Calculated properties

According to r2SCAN+rVV10, orthorhombic S₃SnZr (Pnma, orthorhombic) (nonmagnetic calculation) has a density of 4.04 g/cm³ and a cohesive energy of 5.01 eV/atom. Measurements on S3SnZr (orthorhombic, Pnma) find a density of 4.302 g/cm³ (calculated from X-ray cell).
According to r2SCAN+rVV10, ZnTiSb2O6 (P-1) has a density of 5.57 g/cm³, an energy above competing phases of 13 meV/atom and a cohesive energy of 5.00 eV/atom.
According to r2SCAN+U, CrMoO3 (P2/c) has a density of 6.00 g/cm³ and an energy above competing phases of 33 meV/atom.
At the r2SCAN+rVV10 level, Cu2MnHfS4 (Cc) shows a density of 5.70 g/cm³, an energy above competing phases of 8 meV/atom and a cohesive energy of 4.87 eV/atom.